{"compound": "the gas-phase reaction Ir(C5Me5)(C2H4)2 + NH3 → Ir(NH2)(C2H4)2 + C5Me5H", "method": "CCSD(T)//ωB97M-V", "remark": "not checked against measurements; the saddle lies below the separated products; the barrier from the reactants' complex may be much higher", "one-step enthalpic barrier at 298 K, measured from the isolated reactants [kJ mol⁻¹]": 200.1}